Relaxed structures from a DFT study of Mg on Si's site at the Si core of the basal 90° Shockley partial in SiC (P63mc)

They can include metastable forms and reference structures, such as a clean host or a free molecule. Learned potentials proposed many of the starting structures, and made any amorphous part.

The defect in the dipole's cell (C448MgSi447, charge -2), relaxed in r2SCAN:
896
Lattice="19.5304 -20.1947 -1.4829 17.7455 20.1947 1.5496 0 0 12.3107" pbc="T T T"
C 7.01 -2.98 -0.084
Si 5.332 -2.254 -0.1
C 19.101 -17.97 -0.016
Si 20.898 -17.346 -0.023
C 20.985 -15.453 -0.003
C 15.688 -15.422 0.006
Si 17.46 -14.802 0.005
Si 22.776 -14.828 0
C 17.501 -12.907 0.02
C 22.815 -12.924 0.023
Si 15.738 -12.273 0.023
Si 21.041 -12.287 0.023
Si 26.389 -12.314 0.044
C 10.431 -10.413 0.027
C 15.737 -10.393 0.036
C 21.051 -10.394 0.038
C 26.399 -10.4 0.048
Si 13.963 -9.777 0.037
Si 19.272 -9.759 0.04
Si 24.618 -9.748 0.045
C 8.648 -7.951 0.005
Si 10.42 -7.357 0.038
C 31.805 -5.31 0.042
Si 6.934 -4.854 -0.032
Si 28.168 -4.568 0.039
C 33.719 -2.802 0.017
C 28.151 -2.61 0.015
Si 31.937 -2.141 0.016
C 25.718 -0.32 0.028
C 13.941 -7.897 0.051
C 19.248 -7.864 0.055
C 24.613 -7.837 0.054
C 29.971 -7.825 0.053
Si 15.696 -7.256 0.058
Si 21.022 -7.229 0.057
Si 26.397 -7.176 0.056
C 10.411 -5.507 0.061
C 15.643 -5.373 0.079
C 20.965 -5.341 0.071
C 26.377 -5.267 0.06
Si 12.138 -4.818 0.081
Si 17.393 -4.725 0.079
Si 22.739 -4.691 0.071
C 12.082 -2.932 0.127
C 17.275 -2.833 0.097
C 22.617 -2.802 0.083
Si 15.483 -2.217 0.112
Si 20.797 -2.184 0.087
Si 26.168 -2.077 0.064
C 15.253 -0.332 0.138
C 20.566 -0.302 0.096
Si 18.772 0.322 0.102
Si 24.038 0.346 0.104
Si 10.319 -2.407 0.154
Si 13.429 0.279 0.189
C 9.896 -0.573 0.451
C 8.308 -0.559 1.101
Si 7.889 -2.392 1.441
C 2.932 -0.319 1.423
Si 4.758 0.292 1.371
C 4.939 2.183 1.435
Si 6.778 2.767 1.44
Si 18.24 -17.333 1.525
C 23.658 -15.473 1.535
C 18.33 -15.441 1.54
Si 20.11 -14.813 1.54
Si 7.767 -7.352 1.538
C 7.779 -5.495 1.521
C 4.436 -2.876 1.451
Si 2.712 -2.214 1.458
Si 34.658 -2.181 1.548
C 34.87 -0.289 1.526
C 29.366 -0.145 1.494
Si 36.674 0.334 1.523
Si 31.292 0.415 1.526
C 31.565 2.288 1.542
Si 33.344 2.881 1.544
C 6.821 4.675 1.494
Si 10.429 10.442 1.543
C 15.799 12.311 1.535
C 21.099 12.283 1.535
Si 17.583 12.932 1.531
Si 22.872 12.885 1.535
Si 12.237 12.982 1.535
C 17.643 14.826 1.514
C 22.908 14.763 1.513
Si 14.088 15.493 1.516
Si 19.433 15.452 1.506
C 19.553 17.349 1.478
Si 17.806 17.996 1.486
Si 14.837 -14.77 1.55
C 14.864 -12.886 1.561
C 20.152 -12.914 1.559
C 25.489 -12.948 1.576
Si 13.095 -12.268 1.563
Si 18.384 -12.282 1.561
Si 23.712 -12.295 1.567
C 13.091 -10.399 1.574
C 18.389 -10.393 1.576
C 23.724 -10.393 1.58
Si 11.314 -9.806 1.569
Si 16.614 -9.762 1.579
Si 21.941 -9.755 1.58
Si 27.29 -9.746 1.59
C 11.302 -7.942 1.577
C 16.588 -7.873 1.594
C 21.925 -7.855 1.593
C 27.294 -7.824 1.593
Si 13.054 -7.297 1.592
Si 18.352 -7.24 1.597
Si 23.704 -7.21 1.596
Si 29.074 -7.164 1.59
C 13.018 -5.422 1.616
C 18.294 -5.354 1.614
C 23.659 -5.321 1.607
C 29.082 -5.235 1.584
Si 9.541 -4.918 1.601
Si 14.752 -4.75 1.622
Si 20.055 -4.711 1.613
Si 25.44 -4.647 1.608
Si 30.904 -4.642 1.576
C 19.933 -2.82 1.627
C 25.335 -2.768 1.624
C 30.964 -2.732 1.56
Si 18.129 -2.199 1.635
Si 23.49 -2.151 1.627
Si 29.134 -2.042 1.558
C 17.915 -0.315 1.646
C 23.201 -0.283 1.648
Si 21.423 0.334 1.638
C 10.511 2.085 1.646
C 15.938 2.203 1.637
C 21.252 2.229 1.617
C 26.465 2.482 1.59
Si 12.306 2.77 1.641
Si 17.707 2.836 1.622
Si 23.007 2.86 1.612
Si 28.165 3.017 1.561
C 12.238 4.673 1.599
C 17.617 4.727 1.598
C 22.926 4.757 1.591
C 28.205 4.884 1.562
Si 8.628 5.288 1.559
Si 14.024 5.332 1.596
Si 19.386 5.362 1.592
Si 24.675 5.421 1.585
Si 29.956 5.459 1.562
C 8.637 7.218 1.553
C 13.993 7.24 1.574
C 19.341 7.257 1.574
C 24.645 7.301 1.574
C 29.964 7.332 1.571
Si 12.205 7.866 1.567
Si 17.562 7.878 1.572
Si 22.874 7.888 1.572
Si 28.183 7.918 1.571
C 12.206 9.778 1.551
C 17.551 9.771 1.555
C 22.857 9.766 1.559
Si 15.777 10.409 1.551
Si 21.091 10.394 1.553
Si 26.398 10.377 1.565
C 9.556 -3.087 1.664
C 14.65 -2.857 1.65
Si 12.868 -2.259 1.675
Si 16.109 0.309 1.666
Mg 26.69 0.428 1.679
C 12.576 -0.376 1.756
Si 10.707 0.186 1.888
Si 7.491 0.206 2.749
C 5.619 -0.36 2.881
Si 6.934 -4.854 3.045
C 7.01 -2.979 2.994
Si 5.332 -2.254 2.978
C 32.206 -0.253 3.036
Si 2.07 0.32 2.971
C 7.686 2.104 2.969
C 2.242 2.212 2.992
Si 4.055 2.825 2.982
Si 5.931 5.332 3.035
C 20.288 14.807 3.049
Si 22.069 15.421 3.043
Si 16.773 15.468 3.049
C 16.889 17.366 3.028
C 19.105 -17.969 3.06
Si 20.9 -17.346 3.054
C 20.986 -15.452 3.075
C 15.699 -15.418 3.085
Si 17.466 -14.799 3.084
Si 22.777 -14.827 3.078
C 17.504 -12.905 3.099
C 22.816 -12.923 3.101
Si 15.74 -12.272 3.102
Si 21.042 -12.287 3.101
Si 26.389 -12.314 3.122
C 10.43 -10.412 3.105
C 15.738 -10.392 3.115
C 21.052 -10.393 3.116
C 26.399 -10.4 3.126
Si 13.964 -9.776 3.115
Si 19.272 -9.759 3.118
Si 24.619 -9.748 3.122
C 8.648 -7.95 3.083
C 13.941 -7.896 3.13
C 19.249 -7.864 3.133
C 24.613 -7.837 3.132
C 29.971 -7.825 3.129
Si 10.42 -7.357 3.115
Si 15.697 -7.256 3.136
Si 21.022 -7.229 3.135
Si 26.398 -7.176 3.134
C 10.411 -5.506 3.138
C 20.966 -5.341 3.149
C 26.379 -5.267 3.144
C 31.807 -5.312 3.111
Si 28.171 -4.566 3.129
C 33.727 -2.805 3.09
C 28.16 -2.61 3.125
Si 31.948 -2.14 3.089
Si 34.013 0.352 3.055
C 34.203 2.242 3.076
C 23.881 2.251 3.149
C 29.027 2.429 3.111
Si 9.546 2.693 3.137
Si 25.607 2.944 3.117
Si 30.768 2.958 3.096
C 9.529 4.626 3.116
C 14.937 4.711 3.139
C 20.279 4.737 3.133
C 25.548 4.835 3.13
C 30.824 4.833 3.101
Si 11.322 5.298 3.128
Si 16.714 5.352 3.133
Si 22.041 5.373 3.127
Si 27.305 5.46 3.102
C 11.311 7.22 3.107
C 16.672 7.252 3.113
C 21.998 7.266 3.113
C 27.299 7.33 3.109
Si 9.531 7.867 3.093
Si 14.887 7.873 3.11
Si 20.225 7.879 3.11
Si 25.522 7.906 3.111
C 9.537 9.787 3.082
C 14.882 9.773 3.092
C 20.208 9.767 3.095
C 25.512 9.773 3.105
Si 13.104 10.42 3.087
Si 18.44 10.402 3.09
Si 23.739 10.382 3.096
C 13.125 12.33 3.073
C 18.457 12.3 3.072
C 23.739 12.259 3.079
Si 14.917 12.949 3.07
Si 20.234 12.917 3.07
C 14.972 14.845 3.055
C 15.643 -5.373 3.156
Si 12.138 -4.818 3.159
Si 17.393 -4.725 3.156
Si 22.739 -4.691 3.151
C 12.082 -2.932 3.204
C 17.276 -2.834 3.174
C 22.617 -2.802 3.166
Si 10.319 -2.407 3.232
Si 15.483 -2.217 3.19
Si 20.799 -2.184 3.167
Si 26.178 -2.07 3.182
C 15.253 -0.332 3.216
C 20.568 -0.303 3.177
Si 18.773 0.322 3.181
Si 24.074 0.341 3.192
Si 28.811 0.582 3.241
C 13.246 2.172 3.192
C 18.606 2.216 3.163
Si 15.023 2.818 3.172
Si 20.367 2.847 3.153
C 25.763 -0.317 3.348
Si 13.429 0.279 3.267
C 9.896 -0.573 3.528
C 8.307 -0.559 4.179
Si 4.757 0.292 4.449
C 4.436 -2.876 4.529
Si 7.889 -2.392 4.519
Si 2.711 -2.214 4.535
C 2.93 -0.318 4.5
C 4.939 2.183 4.512
Si 6.778 2.767 4.517
C 18.006 19.892 4.539
Si 18.251 -17.331 4.606
C 23.659 -15.473 4.613
C 18.335 -15.439 4.619
Si 14.837 -14.772 4.626
Si 20.113 -14.811 4.619
C 14.863 -12.887 4.638
C 20.154 -12.913 4.637
Si 13.093 -12.269 4.64
Si 18.385 -12.281 4.64
Si 23.713 -12.295 4.645
Si 11.314 -9.806 4.647
Si 7.767 -7.352 4.615
C 7.779 -5.494 4.599
C 31.01 -2.765 4.64
Si 34.665 -2.183 4.623
Si 29.216 -2.042 4.64
C 34.879 -0.289 4.595
C 29.733 -0.209 4.62
Si 36.68 0.334 4.596
Si 31.455 0.388 4.618
C 31.606 2.284 4.625
Si 33.367 2.887 4.624
Si 28.166 3.029 4.648
C 6.821 4.675 4.572
C 28.184 4.884 4.646
Si 8.628 5.288 4.637
Si 29.951 5.456 4.641
C 8.637 7.218 4.631
C 29.959 7.329 4.649
Si 12.205 7.866 4.644
Si 17.562 7.878 4.649
Si 22.873 7.889 4.649
Si 28.18 7.92 4.648
C 12.206 9.778 4.627
C 17.551 9.771 4.632
C 22.856 9.766 4.636
Si 10.429 10.442 4.62
Si 15.777 10.409 4.628
Si 21.09 10.394 4.631
Si 26.398 10.378 4.643
C 15.799 12.311 4.611
C 21.099 12.283 4.612
Si 17.583 12.932 4.608
Si 22.871 12.885 4.613
Si 12.238 12.981 4.608
C 17.643 14.825 4.59
C 22.908 14.763 4.591
Si 14.091 15.492 4.591
Si 19.433 15.452 4.583
C 19.553 17.349 4.554
Si 17.807 17.996 4.56
C 25.489 -12.948 4.653
C 13.09 -10.4 4.651
C 18.389 -10.393 4.654
C 23.725 -10.393 4.658
Si 16.614 -9.762 4.657
Si 21.941 -9.755 4.658
Si 27.291 -9.746 4.668
C 11.302 -7.942 4.655
C 16.588 -7.873 4.672
C 21.924 -7.856 4.671
C 27.296 -7.824 4.671
Si 13.054 -7.296 4.67
Si 18.352 -7.24 4.675
Si 23.704 -7.212 4.674
Si 29.078 -7.166 4.669
C 13.018 -5.422 4.694
C 18.293 -5.354 4.691
C 23.658 -5.324 4.686
C 29.094 -5.24 4.663
Si 9.541 -4.918 4.679
Si 14.752 -4.75 4.7
Si 20.055 -4.711 4.691
Si 25.441 -4.658 4.696
Si 30.923 -4.657 4.655
C 9.556 -3.087 4.742
C 14.65 -2.857 4.728
C 19.931 -2.821 4.705
C 25.341 -2.791 4.723
Si 18.128 -2.2 4.713
Si 23.497 -2.149 4.705
C 17.916 -0.315 4.723
C 23.196 -0.277 4.731
Si 16.108 0.309 4.744
Si 21.423 0.336 4.717
Si 26.692 0.505 4.729
C 10.51 2.085 4.723
C 15.938 2.203 4.715
C 21.253 2.23 4.694
C 26.444 2.381 4.679
Si 12.306 2.77 4.718
Si 17.706 2.836 4.699
Si 23.007 2.863 4.68
C 12.238 4.673 4.676
C 17.616 4.726 4.675
C 22.925 4.758 4.669
Si 14.023 5.332 4.673
Si 19.386 5.362 4.668
Si 24.673 5.423 4.66
C 13.993 7.24 4.651
C 19.34 7.257 4.651
C 24.644 7.303 4.653
Si 12.868 -2.259 4.752
C 12.575 -0.376 4.833
Si 10.706 0.186 4.966
Si 7.491 0.207 5.827
C 5.618 -0.36 5.959
Si 2.07 0.321 6.049
C 7.685 2.104 6.046
C 19.111 -17.969 6.142
Si 20.903 -17.345 6.134
Si 6.934 -4.854 6.123
C 7.01 -2.979 6.072
Si 5.331 -2.254 6.055
C 32.298 -0.265 6.142
Si 34.062 0.349 6.15
Si 28.837 0.537 6.091
C 2.242 2.212 6.07
Si 4.055 2.826 6.06
Si 5.931 5.332 6.112
C 13.126 12.33 6.149
C 18.457 12.3 6.15
Si 14.918 12.947 6.147
Si 20.233 12.917 6.147
C 14.974 14.842 6.13
C 20.288 14.807 6.126
Si 22.069 15.421 6.121
Si 16.775 15.467 6.126
C 16.895 17.364 6.104
C 20.988 -15.451 6.154
C 15.698 -15.42 6.161
Si 17.466 -14.8 6.161
Si 22.778 -14.827 6.156
C 17.503 -12.905 6.176
C 22.816 -12.923 6.179
Si 15.738 -12.273 6.179
Si 21.043 -12.286 6.179
Si 26.389 -12.314 6.199
C 10.43 -10.412 6.183
C 15.738 -10.393 6.193
C 21.052 -10.393 6.194
C 26.399 -10.401 6.204
Si 13.963 -9.777 6.193
Si 19.273 -9.759 6.196
Si 24.619 -9.748 6.2
C 8.648 -7.949 6.16
C 13.941 -7.897 6.207
C 19.249 -7.864 6.211
C 24.616 -7.836 6.21
C 29.974 -7.828 6.208
Si 10.42 -7.357 6.193
Si 15.696 -7.256 6.214
Si 21.022 -7.229 6.213
Si 26.402 -7.178 6.214
C 10.411 -5.506 6.216
C 15.643 -5.373 6.234
C 20.965 -5.341 6.227
C 26.388 -5.27 6.224
C 31.816 -5.321 6.193
Si 12.138 -4.817 6.237
Si 17.392 -4.725 6.234
Si 22.738 -4.69 6.227
Si 28.181 -4.567 6.201
C 22.615 -2.802 6.242
C 33.748 -2.816 6.17
C 28.179 -2.6 6.187
Si 20.796 -2.185 6.244
Si 26.211 -2.06 6.237
Si 31.98 -2.146 6.168
C 18.606 2.215 6.24
C 34.221 2.242 6.159
C 23.872 2.254 6.228
C 29.031 2.411 6.167
Si 9.545 2.693 6.215
Si 15.022 2.818 6.25
Si 20.366 2.847 6.229
Si 25.585 2.947 6.208
Si 30.774 2.948 6.165
C 9.529 4.626 6.194
C 14.937 4.711 6.217
C 20.278 4.737 6.211
C 25.55 4.827 6.2
C 30.824 4.828 6.175
Si 11.322 5.298 6.206
Si 16.714 5.352 6.21
Si 22.039 5.374 6.203
Si 27.301 5.468 6.182
C 11.312 7.22 6.185
C 16.672 7.252 6.191
C 21.997 7.266 6.19
C 27.295 7.334 6.188
Si 9.532 7.867 6.17
Si 14.887 7.873 6.187
Si 20.224 7.88 6.188
Si 25.52 7.91 6.188
C 9.538 9.787 6.159
C 14.882 9.773 6.17
C 20.208 9.767 6.172
C 25.511 9.776 6.182
Si 13.105 10.419 6.164
Si 18.439 10.403 6.168
Si 23.739 10.383 6.173
C 23.739 12.26 6.157
C 12.082 -2.932 6.282
C 17.274 -2.834 6.251
Si 10.319 -2.407 6.309
Si 15.482 -2.217 6.267
C 15.251 -0.332 6.293
C 20.567 -0.304 6.256
C 25.849 -0.22 6.308
Si 13.428 0.279 6.344
Si 18.771 0.321 6.259
Si 24.062 0.354 6.26
C 13.245 2.172 6.269
C 9.895 -0.573 6.606
C 8.307 -0.559 7.256
Si 4.756 0.292 7.527
C 4.435 -2.875 7.607
Si 7.889 -2.392 7.597
Si 2.71 -2.214 7.614
C 2.928 -0.318 7.58
C 29.71 -0.2 7.604
C 4.938 2.183 7.591
Si 6.778 2.767 7.595
C 6.821 4.675 7.65
C 19.554 17.349 7.632
Si 17.808 17.996 7.639
C 18.007 19.892 7.618
Si 18.247 -17.332 7.683
C 23.659 -15.473 7.691
C 18.333 -15.44 7.697
Si 14.834 -14.775 7.701
Si 20.112 -14.812 7.696
C 14.86 -12.89 7.715
C 20.153 -12.914 7.714
C 25.489 -12.948 7.731
Si 13.092 -12.271 7.717
Si 18.384 -12.282 7.717
Si 23.713 -12.295 7.723
C 13.09 -10.402 7.728
C 18.389 -10.393 7.732
C 23.725 -10.393 7.735
Si 11.313 -9.806 7.724
Si 16.614 -9.763 7.734
Si 21.942 -9.754 7.736
Si 27.292 -9.748 7.746
C 11.302 -7.942 7.733
C 16.587 -7.873 7.75
C 21.927 -7.853 7.749
C 27.299 -7.828 7.749
Si 7.767 -7.352 7.693
Si 13.054 -7.296 7.747
Si 29.08 -7.168 7.745
C 7.778 -5.494 7.677
C 29.097 -5.24 7.738
Si 30.926 -4.658 7.73
C 31.014 -2.764 7.713
Si 34.674 -2.185 7.705
Si 29.222 -2.039 7.698
C 34.901 -0.292 7.692
Si 36.69 0.333 7.684
Si 31.452 0.383 7.662
C 31.605 2.279 7.696
Si 33.367 2.885 7.698
Si 28.17 3.023 7.7
C 22.924 4.759 7.745
C 28.183 4.878 7.715
Si 8.628 5.288 7.714
Si 19.385 5.362 7.746
Si 24.671 5.422 7.736
Si 29.95 5.453 7.713
C 8.637 7.218 7.708
C 13.993 7.24 7.729
C 19.34 7.258 7.729
C 24.644 7.3 7.728
C 29.957 7.327 7.726
Si 12.206 7.866 7.722
Si 17.562 7.878 7.727
Si 22.872 7.889 7.726
Si 28.18 7.921 7.726
C 12.208 9.778 7.705
C 17.551 9.771 7.71
C 22.857 9.766 7.714
Si 10.43 10.44 7.698
Si 15.777 10.408 7.706
Si 21.09 10.394 7.708
Si 26.398 10.38 7.72
C 15.799 12.31 7.689
C 21.099 12.283 7.69
Si 17.583 12.932 7.686
Si 22.871 12.885 7.69
Si 12.241 12.976 7.688
C 17.643 14.825 7.668
C 22.907 14.764 7.668
Si 14.099 15.485 7.67
Si 19.433 15.452 7.661
Si 18.352 -7.241 7.752
Si 23.707 -7.208 7.751
C 13.018 -5.422 7.772
C 18.292 -5.355 7.769
C 23.664 -5.315 7.762
Si 9.541 -4.918 7.756
Si 14.752 -4.75 7.777
Si 20.053 -4.712 7.768
Si 25.448 -4.643 7.762
C 9.556 -3.086 7.82
C 14.649 -2.857 7.806
C 19.928 -2.822 7.781
C 25.352 -2.751 7.779
Si 12.867 -2.259 7.83
Si 18.126 -2.2 7.79
Si 23.492 -2.154 7.779
C 17.91 -0.316 7.799
C 23.221 -0.28 7.803
Si 16.106 0.309 7.821
Si 21.426 0.335 7.791
C 10.51 2.085 7.801
C 15.938 2.203 7.792
C 21.251 2.229 7.771
C 26.439 2.39 7.756
Si 12.306 2.77 7.796
Si 17.706 2.836 7.777
Si 22.999 2.867 7.762
C 12.238 4.673 7.754
C 17.616 4.727 7.753
Si 14.024 5.332 7.751
C 12.575 -0.376 7.911
Si 26.672 0.528 7.861
Si 10.706 0.186 8.044
Si 7.491 0.207 8.904
C 5.618 -0.36 9.037
Si 28.838 0.544 9.043
C 7.01 -2.979 9.149
Si 5.331 -2.254 9.133
Si 2.071 0.321 9.132
C 7.685 2.104 9.124
Si 4.055 2.825 9.139
C 19.102 -17.97 9.221
Si 20.899 -17.346 9.212
C 20.985 -15.452 9.232
C 15.693 -15.422 9.237
Si 17.462 -14.801 9.238
Si 22.776 -14.828 9.234
C 8.648 -7.951 9.238
Si 6.934 -4.854 9.201
C 33.741 -2.813 9.248
Si 31.97 -2.147 9.245
C 32.265 -0.263 9.215
Si 34.044 0.349 9.227
C 2.242 2.212 9.151
C 34.215 2.241 9.236
C 29.013 2.401 9.228
Si 30.767 2.943 9.233
C 30.817 4.822 9.249
Si 5.931 5.332 9.191
Si 9.532 7.866 9.248
C 9.538 9.785 9.237
C 14.883 9.772 9.248
C 20.207 9.767 9.25
Si 13.105 10.418 9.243
Si 18.439 10.403 9.246
C 13.127 12.327 9.23
C 18.456 12.3 9.228
C 23.739 12.26 9.234
Si 14.919 12.945 9.226
Si 20.233 12.917 9.225
C 14.977 14.839 9.212
C 20.288 14.808 9.204
Si 22.068 15.421 9.199
Si 16.777 15.465 9.205
C 16.9 17.361 9.185
C 17.502 -12.907 9.253
C 22.815 -12.924 9.256
Si 15.737 -12.274 9.256
Si 21.042 -12.287 9.256
Si 26.389 -12.314 9.277
C 10.43 -10.413 9.26
C 15.737 -10.394 9.27
C 21.052 -10.393 9.271
C 26.399 -10.401 9.281
Si 13.963 -9.777 9.27
Si 19.272 -9.759 9.274
Si 24.619 -9.748 9.277
C 13.941 -7.897 9.284
C 19.249 -7.864 9.288
C 24.615 -7.836 9.287
C 29.973 -7.827 9.286
Si 10.42 -7.357 9.271
Si 15.696 -7.256 9.291
Si 21.022 -7.23 9.29
Si 26.401 -7.18 9.287
C 10.411 -5.506 9.294
C 15.643 -5.373 9.312
C 20.965 -5.342 9.303
C 26.387 -5.271 9.291
C 31.814 -5.319 9.273
Si 12.138 -4.818 9.314
Si 17.392 -4.725 9.312
Si 22.737 -4.691 9.303
Si 28.179 -4.571 9.273
C 17.274 -2.834 9.329
C 22.612 -2.803 9.315
C 28.174 -2.605 9.252
Si 15.482 -2.217 9.345
Si 20.793 -2.185 9.319
Si 26.215 -2.067 9.317
C 20.56 -0.304 9.323
Si 18.768 0.322 9.332
C 13.245 2.172 9.347
C 18.605 2.216 9.317
C 23.868 2.258 9.305
Si 9.546 2.693 9.292
Si 15.022 2.818 9.327
Si 20.364 2.848 9.308
Si 25.578 2.957 9.294
C 9.529 4.626 9.271
C 14.937 4.711 9.295
C 20.277 4.737 9.287
C 25.548 4.831 9.275
Si 11.322 5.297 9.284
Si 16.714 5.352 9.288
Si 22.038 5.375 9.283
Si 27.301 5.466 9.257
C 11.312 7.22 9.263
C 16.672 7.252 9.269
C 21.996 7.267 9.267
C 27.296 7.332 9.263
Si 14.887 7.873 9.265
Si 20.223 7.88 9.265
Si 25.52 7.91 9.264
C 25.512 9.775 9.259
Si 23.739 10.383 9.251
C 12.082 -2.932 9.36
Si 10.319 -2.407 9.387
C 15.251 -0.332 9.371
C 25.858 -0.213 9.382
Si 13.428 0.279 9.422
Si 24.055 0.361 9.35
C 9.896 -0.573 9.684
C 8.308 -0.559 10.334
C 29.623 -0.196 10.638
Si 4.758 0.292 10.605
C 4.436 -2.876 10.685
Si 7.889 -2.392 10.675
Si 2.712 -2.214 10.693
C 2.932 -0.319 10.658
Si 31.399 0.388 10.724
C 4.939 2.183 10.669
Si 6.778 2.767 10.673
C 6.821 4.675 10.728
C 17.643 14.825 10.748
C 22.907 14.763 10.746
Si 14.097 15.487 10.748
Si 19.433 15.452 10.74
C 19.554 17.349 10.712
Si 17.808 17.996 10.72
C 18.007 19.892 10.707
Si 18.236 -17.334 10.761
C 23.658 -15.473 10.768
C 18.328 -15.442 10.774
Si 14.833 -14.775 10.778
Si 20.109 -14.814 10.774
C 14.861 -12.89 10.792
C 20.152 -12.915 10.792
C 25.489 -12.948 10.809
Si 13.094 -12.269 10.794
Si 18.383 -12.283 10.795
Si 23.712 -12.295 10.8
C 13.09 -10.4 10.805
C 18.389 -10.394 10.809
C 23.725 -10.393 10.813
Si 11.313 -9.807 10.802
Si 16.614 -9.763 10.811
Si 21.941 -9.756 10.813
Si 27.291 -9.746 10.823
C 11.302 -7.943 10.81
C 16.587 -7.873 10.827
C 21.924 -7.856 10.826
C 27.296 -7.824 10.826
Si 7.767 -7.352 10.771
Si 13.054 -7.297 10.825
Si 18.352 -7.241 10.83
Si 23.704 -7.212 10.828
Si 29.077 -7.167 10.823
C 7.779 -5.495 10.754
C 13.018 -5.422 10.849
C 18.293 -5.354 10.847
C 23.658 -5.323 10.838
C 29.09 -5.239 10.815
Si 9.541 -4.918 10.834
Si 20.055 -4.711 10.846
Si 25.44 -4.658 10.828
Si 30.918 -4.655 10.808
C 25.337 -2.788 10.83
C 30.995 -2.759 10.788
Si 34.66 -2.182 10.786
Si 29.194 -2.05 10.772
C 34.868 -0.288 10.779
Si 36.674 0.333 10.767
C 21.249 2.231 10.848
C 31.589 2.279 10.768
C 26.424 2.39 10.834
Si 23.001 2.868 10.849
Si 33.356 2.882 10.773
Si 28.158 3.019 10.775
C 12.238 4.673 10.832
C 17.616 4.726 10.831
C 22.923 4.76 10.822
C 28.18 4.874 10.788
Si 8.628 5.288 10.792
Si 14.024 5.332 10.829
Si 19.386 5.362 10.825
Si 24.67 5.429 10.815
Si 29.947 5.451 10.79
C 8.637 7.218 10.786
C 13.993 7.24 10.807
C 19.341 7.257 10.807
C 24.643 7.306 10.803
C 29.957 7.325 10.803
Si 12.206 7.866 10.8
Si 17.562 7.878 10.805
Si 22.872 7.89 10.804
Si 28.18 7.919 10.805
C 12.207 9.778 10.784
C 17.551 9.771 10.788
C 22.856 9.767 10.792
Si 10.43 10.44 10.776
Si 15.777 10.408 10.784
Si 21.09 10.395 10.786
Si 26.398 10.378 10.798
C 15.799 12.31 10.769
C 21.099 12.284 10.768
Si 17.583 12.932 10.765
Si 22.871 12.885 10.768
Si 12.24 12.977 10.767
Si 14.752 -4.75 10.855
C 9.556 -3.087 10.897
C 14.65 -2.857 10.883
C 19.93 -2.821 10.859
Si 12.868 -2.259 10.908
Si 18.127 -2.199 10.868
Si 23.486 -2.151 10.853
C 17.915 -0.315 10.877
C 23.18 -0.278 10.864
Si 16.108 0.309 10.899
Si 21.41 0.336 10.86
C 10.51 2.085 10.878
C 15.938 2.203 10.87
Si 12.306 2.77 10.874
Si 17.706 2.836 10.855
C 12.576 -0.376 10.989
Si 26.581 0.525 11.004
Si 10.706 0.186 11.121
Si 7.491 0.206 11.982
C 5.62 -0.36 12.114
Si 28.768 0.574 12.089
Si 2.07 0.32 12.207
C 7.686 2.104 12.202
C 2.241 2.212 12.227
Si 4.055 2.825 12.216
C 32.169 -0.25 12.309
Si 33.996 0.353 12.313
C 34.196 2.241 12.315
C 29.011 2.409 12.298
Si 30.758 2.95 12.307
C 9.529 4.626 12.349
C 25.544 4.845 12.346
C 30.817 4.825 12.325
Si 5.931 5.332 12.268
Si 27.304 5.459 12.342
C 11.312 7.22 12.341
C 16.672 7.252 12.346
C 21.998 7.266 12.346
C 27.299 7.329 12.342
Si 9.532 7.867 12.326
Si 14.887 7.873 12.343
Si 20.225 7.88 12.343
Si 25.522 7.906 12.343
C 9.537 9.787 12.315
C 14.882 9.773 12.326
C 20.208 9.767 12.328
C 25.512 9.773 12.337
Si 13.105 10.419 12.321
Si 18.44 10.402 12.324
Si 23.739 10.382 12.329
C 13.125 12.331 12.309
C 18.457 12.3 12.306
C 23.739 12.259 12.312
Si 14.917 12.948 12.305
Si 20.234 12.917 12.303
C 14.973 14.844 12.292
C 20.288 14.807 12.283
Si 22.069 15.421 12.277
Si 16.774 15.467 12.284
C 16.891 17.365 12.265
C 13.246 2.172 12.425
C 18.606 2.216 12.396
C 23.874 2.255 12.384
Si 9.546 2.693 12.37
Si 15.023 2.818 12.405
Si 20.366 2.847 12.387
Si 25.595 2.964 12.396
C 14.937 4.711 12.373
C 20.279 4.737 12.366
Si 11.322 5.298 12.362
Si 16.714 5.352 12.366
Si 22.041 5.374 12.362
C 18.006 19.892 13.779
